Simulation summary

ωB97M-V//ωB97X-D3(BJ) gives gaseous InF(NH2) (name: amidofluoroindium) a contribution of indium 5s atomic orbitals to the molecular orbital holding the excess electron in the relaxed anion of 46 %, a contribution of nitrogen 2p atomic orbitals to the molecular orbital holding the excess electron in the relaxed anion of 20 %, a contribution of indium 5p atomic orbitals to the molecular orbital holding the excess electron in the relaxed anion of 19 %, a contribution of fluorine 2p atomic orbitals to the molecular orbital holding the excess electron in the relaxed anion of 6 %, a weight of the relaxed anion's excess-electron orbital outside the span of the occupied free-atom shells of 5 % and a √⟨r²⟩ of the excess-electron orbital at the anion's equilibrium structure of 2.0 angstrom.

ωB97M-V//ωB97X-D3(BJ) predicts that gaseous InCl(OH) (name: chloro(hydroxo)indium) has a contribution of indium 5s atomic orbitals to the molecular orbital holding the excess electron in the relaxed anion of 48 %, a contribution of indium 5p atomic orbitals to the molecular orbital holding the excess electron in the relaxed anion of 17 %, a contribution of oxygen 2p atomic orbitals to the molecular orbital holding the excess electron in the relaxed anion of 15 %, a contribution of chlorine 3p atomic orbitals to the molecular orbital holding the excess electron in the relaxed anion of 14 %, a weight of the relaxed anion's excess-electron orbital outside the span of the occupied free-atom shells of 4 % and a √⟨r²⟩ of the excess-electron orbital at the anion's equilibrium structure of 2.1 angstrom.

ωB97M-V//ωB97X-D3(BJ) gives gaseous InClI (name: chloroiodoindium) a contribution of indium 5s atomic orbitals to the molecular orbital holding the excess electron in the relaxed anion of 38 %, a contribution of iodine 5p atomic orbitals to the molecular orbital holding the excess electron in the relaxed anion of 32 %, a contribution of indium 5p atomic orbitals to the molecular orbital holding the excess electron in the relaxed anion of 14 %, a contribution of chlorine 3p atomic orbitals to the molecular orbital holding the excess electron in the relaxed anion of 13 % and a √⟨r²⟩ of the excess-electron orbital at the anion's equilibrium structure of 2.5 angstrom.

ωB97M-V//ωB97X-D3(BJ) gives gaseous InMe(NMe2) (name: (dimethylamido)(methyl)indium) a contribution of indium 5s atomic orbitals to the molecular orbital holding the excess electron in the relaxed anion of 35 %, a contribution of indium 5p atomic orbitals to the molecular orbital holding the excess electron in the relaxed anion of 32 %, a contribution of carbon 2p atomic orbitals to the molecular orbital holding the excess electron in the relaxed anion of 19 %, a weight of the relaxed anion's excess-electron orbital outside the span of the occupied free-atom shells of 5 % and a √⟨r²⟩ of the excess-electron orbital at the anion's equilibrium structure of 2.2 angstrom.

ωB97M-V//ωB97X-D3(BJ) gives gaseous InCl2(OEt) (name: dichloro(ethoxo)indium) a contribution of indium 5s atomic orbitals to the molecular orbital holding the excess electron in the relaxed anion of 38 %, a contribution of indium 5p atomic orbitals to the molecular orbital holding the excess electron in the relaxed anion of 25 %, a contribution of chlorine 3p atomic orbitals to the molecular orbital holding the excess electron in the relaxed anion of 20 %, a contribution of oxygen 2p atomic orbitals to the molecular orbital holding the excess electron in the relaxed anion of 7 %, a weight of the relaxed anion's excess-electron orbital outside the span of the occupied free-atom shells of 6 % and a √⟨r²⟩ of the excess-electron orbital at the anion's equilibrium structure of 2.1 angstrom.

ωB97M-V//ωB97X-D3(BJ) gives gaseous InCl2(OtBu) (name: (tert-butoxo)dichloroindium) a contribution of indium 5s atomic orbitals to the molecular orbital holding the excess electron in the relaxed anion of 38 %, a contribution of indium 5p atomic orbitals to the molecular orbital holding the excess electron in the relaxed anion of 26 %, a contribution of chlorine 3p atomic orbitals to the molecular orbital holding the excess electron in the relaxed anion of 21 %, a contribution of oxygen 2p atomic orbitals to the molecular orbital holding the excess electron in the relaxed anion of 6 %, a weight of the relaxed anion's excess-electron orbital outside the span of the occupied free-atom shells of 6 % and a √⟨r²⟩ of the excess-electron orbital at the anion's equilibrium structure of 2.1 angstrom.

ωB97M-V//ωB97X-D3(BJ) gives gaseous InClI2 (name: chlorodiiodoindium) a contribution of indium 5s atomic orbitals to the molecular orbital holding the excess electron in the relaxed anion of 35 %, a contribution of iodine 5p atomic orbitals to the molecular orbital holding the excess electron in the relaxed anion of 30 %, a contribution of indium 5p atomic orbitals to the molecular orbital holding the excess electron in the relaxed anion of 20 %, a contribution of chlorine 3p atomic orbitals to the molecular orbital holding the excess electron in the relaxed anion of 9 %, a weight of the relaxed anion's excess-electron orbital outside the span of the occupied free-atom shells of 6 % and a √⟨r²⟩ of the excess-electron orbital at the anion's equilibrium structure of 2.4 angstrom.

ωB97M-V//ωB97X-D3(BJ) predicts that gaseous InMe(OMe) (name: methoxo(methyl)indium) has a contribution of indium 5s atomic orbitals to the molecular orbital holding the excess electron in the relaxed anion of 34 %, a contribution of indium 5p atomic orbitals to the molecular orbital holding the excess electron in the relaxed anion of 30 %, a contribution of carbon 2p atomic orbitals to the molecular orbital holding the excess electron in the relaxed anion of 23 %, a weight of the relaxed anion's excess-electron orbital outside the span of the occupied free-atom shells of 5 % and a √⟨r²⟩ of the excess-electron orbital at the anion's equilibrium structure of 2.2 angstrom.

ωB97M-V//ωB97X-D3(BJ) predicts that gaseous InCl2(AsH3) (name: (arsine)dichloroindium) has a contribution of indium 5s atomic orbitals to the molecular orbital holding the excess electron in the relaxed anion of 46 %, a contribution of chlorine 3p atomic orbitals to the molecular orbital holding the excess electron in the relaxed anion of 34 %, a contribution of indium 5p atomic orbitals to the molecular orbital holding the excess electron in the relaxed anion of 14 %, a weight of the relaxed anion's excess-electron orbital outside the span of the occupied free-atom shells of 4 % and a √⟨r²⟩ of the excess-electron orbital at the anion's equilibrium structure of 2.2 angstrom.